Computed values

Ni(Cd) in cadmium cyanamide (CdCN2) [No. 166] (1-in-8 replacement) was studied in DFT (PBEsol), where its calculated maximum bandgap in the neighbourhood of the Fermi energy equals 0.846 eV and its calculated electronic gap between occupied and empty levels equals 0.846 eV. Within PBE0, Va(Ba)^{0} in BaMnCO3F2 [No. 176] (48-atom simulation cell) (remark: doubtful: the cell's symmetry or starting geometry may have kept it from a lower structure) is found to have a calculated maximum bandgap in the neighbourhood of the Fermi energy of 4.338 eV, a calculated electronic gap between occupied and empty levels of 0.000 eV and a maximum local spin moment of 4.064 Bohr magnetons. Within DD-RSH-CAM, a neutral Cd-on-Na antisite (site 2 of 2) in Na2CdSnCl6 [R3] (30-atom cell) is found to have a calculated maximum bandgap in the neighbourhood of the Fermi energy of 2.218 eV, a calculated electronic gap between occupied and empty levels of 2.193 eV, a total spin moment per cell of 1 Bohr magnetons and a maximum local spin moment of 0.386 Bohr magnetons. Within HISS, Ga2Al9InP6Sb6 [No. 6] (dopants far apart) is found to have a calculated maximum bandgap in the neighbourhood of the Fermi energy of 1.338 eV and a calculated electronic gap between occupied and empty levels of 1.338 eV. Tc(Cl)^{0} in cobalt technetium chloride CoTcCl6 [No. 162] (24-atom simulation cell) was studied in HSE03 (remark: doubtful), where its calculated maximum bandgap in the neighbourhood of the Fermi energy equals 1.262 eV, its calculated electronic gap between occupied and empty levels equals 1.262 eV and its total spin moment per cell equals 6 Bohr magnetons. S(Se)^{0} in ordered GeS0.5Se0.25Te0.25 [No. 160] (32-atom simulation cell) was studied in GW (G₀W₀@r2SCAN), where its calculated maximum bandgap in the neighbourhood of the Fermi energy equals 0.498 eV and its calculated electronic gap between occupied and empty levels equals 0.498 eV. He(i)^{0} in Rb2Mg3GeP4 [No. 21] (30-atom simulation cell) was studied in DD-RSH-CAM, where its calculated maximum bandgap in the neighbourhood of the Fermi energy equals 2.000 eV and its calculated electronic gap between occupied and empty levels equals 2.000 eV. Mg2Zn4S3Se3 [No. 8] was studied in AM05, where its calculated maximum bandgap in the neighbourhood of the Fermi energy equals 1.873 eV and its calculated electronic gap between occupied and empty levels equals 1.873 eV.